Computed values

DFT-r2SCAN gives Pb3Ga3SbSi2O14 [P321] a crystal density of 6.63 g/cm³. DFT-r2SCAN gives PrNi2Sn2 [I4/mmm] a crystal density of 8.07 g/cm³. DFT-r2SCAN predicts that SrPdP2 [Cmcm] has a crystal density of 5.40 g/cm³. r2SCAN+U gives Ti5Nb2O14 [Cmmm] a crystal density of 4.69 g/cm³. r2SCAN+rVV10 predicts that Ag2AsSe2S [Cmc21] has a crystal density of 5.47 g/cm³. DFT-r2SCAN gives Rh2CoAl [Fm-3m] a crystal density of 9.32 g/cm³. r2SCAN+rVV10 gives Ba(O2)5 [P4/mmm] a crystal density of 2.55 g/cm³. DFT-r2SCAN predicts that CsBeF3 [Pnma] has a crystal density of 3.62 g/cm³. r2SCAN+U predicts that Sr4Fe3MoO12 [P4/mmm] has a crystal density of 5.55 g/cm³. DFT-r2SCAN gives Fe5Sn [Cmmm] a crystal density of 8.36 g/cm³. DFT-r2SCAN predicts that Y3BiO6 [Cmc21] has a crystal density of 6.57 g/cm³. DFT-r2SCAN gives La2PdPt3Ga4 [P-4m2] (remark: elastically unstable) a crystal density of 10.6 g/cm³. DFT-r2SCAN predicts that Sr4ZnRe2O12 [R-3m] has a crystal density of 6.83 g/cm³. DFT-r2SCAN gives HfZr5N3 [Cmmm] a crystal density of 7.80 g/cm³. DFT-r2SCAN predicts that ScTiRh2 [P4/mmm] (remark: elastically unstable) has a crystal density of 7.94 g/cm³. DFT-r2SCAN gives Zn2Ga3Al7 [P2/m] a crystal density of 4.41 g/cm³.